First-principles data

Bi1 Li1 Mn1 (space group P4/nmm) | r²SCAN+rVV10 | m*_DOS,e 3.05 mₑ | electron effective mass in the lightest direction 1.25 mₑ | m*e along the heaviest axis 1.88 mₑ | energy of the next band above the CBM at the same k-point, relative to the CBM 0.00 eV | density of states effective mass of holes mdh 1.67 mₑ | minimum eigenvalue of the hole effective-mass tensor 0.62 mₑ
Bi1 I1 Mn1 Te2 (space group P3m1) | r²SCAN+rVV10 | m*_DOS,e 0.91 mₑ | electron effective mass in the lightest direction 0.25 mₑ | m*e along the heaviest axis 1.45 mₑ | energy of the next band above the CBM at the same k-point, relative to the CBM 0.22 eV | density of states effective mass of holes mdh 4.44 mₑ | minimum eigenvalue of the hole effective-mass tensor 0.89 mₑ
Cr1 F4 Tl1 (space group P4/mmm) | r²SCAN | m*_DOS,e 2.88 mₑ | electron effective mass in the lightest direction 0.75 mₑ | energy of the next band above the CBM at the same k-point, relative to the CBM 0.90 eV | density of states effective mass of holes mdh 15.32 mₑ | minimum eigenvalue of the hole effective-mass tensor 7.93 mₑ | hole effective mass in the heaviest direction 20.8 mₑ
Ge1 I4 Sn1 (space group P2/m) | r²SCAN | m*_DOS,e 0.42 mₑ | electron effective mass in the lightest direction 0.26 mₑ | m*e along the heaviest axis 1.41 mₑ | energy of the next band above the CBM at the same k-point, relative to the CBM 0.48 eV | density of states effective mass of holes mdh 2.23 mₑ | minimum eigenvalue of the hole effective-mass tensor 0.75 mₑ